Computed values

crystal, space group, theory, remark, enthalpy of mixing ΔH_mix from the R-3m end members BaSrCl4 and BaSrI4 [meV per atom]
BaSrI2Cl2, R3m, vdW-DF3-opt1, doubtful: the cell and its end members may not have kept one structure, 81.72
ordered Ba0.5Sr0.5I0.5Cl1.5, R3m, GGA-PBEsol, doubtful: the cell and its end members may not have kept one structure, 17.25